First-principles data

With PBE, we obtain for HfWVIrO8 (Pmmm) (remark: doubtful: it includes the strain energy of another functional's geometry) a ΔH$_{mix}$ relative to HfWV$_2$O$_8$ (Pmmm) and HfWIr$_2$O$_8$ (Pmmm) of 11.44 meV per atom.